Simulation summary

## LiTl2AgSe4 (I-4)
r²SCAN+rVV10 shifted to the HSE06 gap results
refractive index at 589 nm (across c): 3.71
refractive index at 589 nm (along c): 3.56

## CeFe(PO4)2 (P-3)
r²SCAN+U shifted to the HSE06 gap results
refractive index at 589 nm (across c): 1.82
refractive index at 589 nm (along c): 1.87

## SrNpBr6 (strontium neptunium bromide) (C2/m)
r²SCAN+rVV10 shifted to the HSE06 gap results
refractive index at 589 nm (along b): 1.89
refractive index at 589 nm (at 29° from c): 1.91
refractive index at 589 nm (at 45° from a): 1.92

## Na(O2)F2 (P-1)
r²SCAN+rVV10 shifted to the HSE06 gap results
refractive index at 589 nm (at 38° from a): 1.46
refractive index at 589 nm (at 49° from b): 2.03
refractive index at 589 nm (at 32° from c): 5.82

## InSnAsSe (P3m1)
r²SCAN+rVV10 shifted to the HSE06 gap results
refractive index at 589 nm (across c): 3.80
refractive index at 589 nm (along c): 3.97

## CuMg(SeO4)2 (P21/c)
r²SCAN shifted to the HSE06 gap results
refractive index at 589 nm (nearly perpendicular to the bc plane): 1.74
refractive index at 589 nm (along b): 1.76
refractive index at 589 nm (at 3° from c): 1.80

## Tl3MgHg2F9 (thallium magnesium mercury fluoride) (P-3m1)
r²SCAN shifted to the HSE06 gap results
refractive index at 589 nm (across c): 1.82
refractive index at 589 nm (along c): 1.83

## K2Li2ThS4 (potassium lithium thorium sulfide) (C2/m)
r²SCAN shifted to the HSE06 gap results
refractive index at 589 nm (at 9° from c): 2.10
refractive index at 589 nm (nearly perpendicular to the bc plane): 2.18
refractive index at 589 nm (along b): 2.20

## KNaGdNbO5 (P4/nmm)
r²SCAN shifted to the HSE06 gap results
refractive index at 589 nm (across c): 1.91
refractive index at 589 nm (along c): 1.90

## BaYON (Pca21)
r²SCAN shifted to the HSE06 gap results
refractive index at 589 nm (along a): 2.24
refractive index at 589 nm (along b): 2.28
refractive index at 589 nm (along c): 2.23

## C14H15NO (P-1)
r²SCAN+rVV10 shifted to the HSE06 gap results
refractive index at 589 nm (at 33° from c): 1.62
refractive index at 589 nm (at 43° from a): 1.79
refractive index at 589 nm (at 38° from b): 1.87

## AcH2I (P-3m1)
r²SCAN+rVV10 shifted to the HSE06 gap results
refractive index at 589 nm (across c): 2.26
refractive index at 589 nm (along c): 2.25

## VSeI (I-4m2)
r²SCAN+rVV10 shifted to the HSE06 gap results
refractive index at 589 nm (across c): 3.15
refractive index at 589 nm (along c): 2.84

## IrH2F6 (P21/c)
r²SCAN+rVV10 shifted to the HSE06 gap results
refractive index at 589 nm (along b): 1.65
refractive index at 589 nm (at 55° from c): 1.66
refractive index at 589 nm (at 31° from a): 1.92

## Zn4B2S6O25 (P-3)
r²SCAN shifted to the HSE06 gap results
refractive index at 589 nm (across c): 1.65
refractive index at 589 nm (along c): 1.67

## BiPS4 (Ibca)
r²SCAN+rVV10 shifted to the HSE06 gap results
refractive index at 589 nm (along a): 3.07
refractive index at 589 nm (along b): 3.09
refractive index at 589 nm (along c): 3.02

## Mn2ZrF8 (manganese zirconium fluoride) (I-4)
r²SCAN+U shifted to the HSE06 gap results
refractive index at 589 nm (across c): 1.58
refractive index at 589 nm (along c): 1.57

## CuAlCl5 (copper aluminum chloride) (C2/c)
r²SCAN+rVV10 shifted to the HSE06 gap results
refractive index at 589 nm (along b): 1.76
refractive index at 589 nm (at 19° from a): 2.24
refractive index at 589 nm (at 10° from c): 2.33

## Li3Fe2(AsO4)3 (P21/c)
r²SCAN+U shifted to the HSE06 gap results
refractive index at 589 nm (at 46° from a): 1.85
refractive index at 589 nm (along b): 1.86
refractive index at 589 nm (at 11° from c): 1.88

## LiPb2NiO6 (lithium lead nickel oxide) (P1)
r²SCAN+U shifted to the HSE06 gap results
refractive index at 589 nm (at 56° from c): 2.44
refractive index at 589 nm (at 41° from c): 2.78
refractive index at 589 nm (at 32° from a): 3.01

## Sr3CaU2N6 (strontium calcium uranium nitride) (C2/m)
r²SCAN shifted to the HSE06 gap results
refractive index at 589 nm (at 7° from c): 2.58
refractive index at 589 nm (at 6° from b): 2.65
refractive index at 589 nm (nearly perpendicular to the bc plane): 2.71

## K4Co(PO4)2 (C2/m)
r²SCAN+U shifted to the HSE06 gap results
refractive index at 589 nm (along b): 1.60
refractive index at 589 nm (at 41° from a): 1.61
refractive index at 589 nm (at 36° from c): 1.64

## SrZnHf2N4 (strontium zinc hafnium nitride) (Cmcm)
r²SCAN shifted to the HSE06 gap results
refractive index at 589 nm (along a): 3.13
refractive index at 589 nm (along b): 3.00
refractive index at 589 nm (along c): 2.76

## Cs2Sn(IO3)6 (R-3)
r²SCAN shifted to the HSE06 gap results
refractive index at 589 nm (across c): 1.96
refractive index at 589 nm (along c): 2.06

## CaNb2O4 (calcium niobium oxide) (Pbcm)
r²SCAN shifted to the HSE06 gap results
refractive index at 589 nm (along a): 3.42
refractive index at 589 nm (along b): 2.22
refractive index at 589 nm (along c): 3.41

## Li2MoBr6 (lithium molybdenum bromide) (R-3)
r²SCAN+U+rVV10 shifted to the HSE06 gap results
refractive index at 589 nm (across c): 1.95
refractive index at 589 nm (along c): 2.08

## Fr2LiAs (francium lithium arsenide) (Cmcm)
r²SCAN+rVV10 shifted to the HSE06 gap results
refractive index at 589 nm (along a): 3.30
refractive index at 589 nm (along b): 3.52
refractive index at 589 nm (along c): 3.63

## SrCuZn(PO4)2 (P-1)
r²SCAN shifted to the HSE06 gap results
refractive index at 589 nm (at 43° from b): 1.67
refractive index at 589 nm (at 50° from b): 1.73
refractive index at 589 nm (at 33° from c): 1.74

## C30H34P2S2 (P1)
r²SCAN+rVV10 shifted to the HSE06 gap results
refractive index at 589 nm (at 30° from a): 1.77
refractive index at 589 nm (at 32° from b): 1.90
refractive index at 589 nm (at 28° from c): 2.15

## C12H19N3O5 (C2)
r²SCAN+rVV10 shifted to the HSE06 gap results
refractive index at 589 nm (along b): 1.54
refractive index at 589 nm (nearly perpendicular to the bc plane): 1.68
refractive index at 589 nm (at 10° from c): 1.79

## In2AlCrTe6 (indium aluminum chromium telluride) (C2/c)
r²SCAN+rVV10 shifted to the HSE06 gap results
refractive index at 589 nm (nearly perpendicular to the bc plane): 3.53
refractive index at 589 nm (at 9° from c): 3.93
refractive index at 589 nm (along b): 4.12

## NaCl2F8 (C2/c)
r²SCAN shifted to the HSE06 gap results
refractive index at 589 nm (at 26° from a): 0.01
refractive index at 589 nm (along b): 1.97
refractive index at 589 nm (at 35° from c): 1.99